First-principles data

GW (G0W0 from PBE) predicts that Ca2AsI (space group P3m1) (+3.38% shear strain between [0001] and [1-100]) has a calculated smallest direct gap of 2.958 eV.

r2SCAN meta-GGA predicts that MgCd4STe4 (space group I-4m2) has a hole conductivity effective mass (directional harmonic mean) of 0.290 m_e, a Hill-averaged shear modulus GH of 14.37 GPa, an aggregate Young's modulus Y (VRH) of 38.82 GPa, a second-order elastic constant C11 of 68.03 GPa and a second-order elastic constant C12 of 25.78 GPa.

DFT-LDA predicts that antiperovskite Lu3AlC (space group Pm-3m) has a density of states within about 0.2 eV of the Fermi energy of 0.253 states/eV per atom.

DFT (PBEsol) gives UIr3B2 (space group P6/mmm) (+1.5% [0001] uniaxial strain, lateral dimensions fixed) a density of states within about 0.2 eV of the Fermi energy of 1.165 states/eV per atom, a near-EF spin polarization of 76.10 %, a maximum atom-resolved spin moment of 1.801 μ_B, a strain energy per atom of 3.321 meV per atom and a uniaxial stress (tension positive) of 5.453 GPa.

HSE06 hybrid DFT gives K2HgSnS2Te2 (space group Fmm2) a calculated electronic band gap of 0.6 eV.

r2SCAN+rVV10 gives Fe2Al3 (space group I4/mmm) a near-EF spin polarization of -19.73 % and a maximum atom-resolved spin moment of 0.066 μ_B.

AM05 gives Ti2NbSiGe5 (space group C2) (8 GPa) a density of states within about 0.2 eV of the Fermi energy of 0.317 states/eV per atom.

r2SCAN meta-GGA gives CuFeBr2I2 (space group C2) (remark: doubtful) an effective mass of electrons of 5.36 m_e.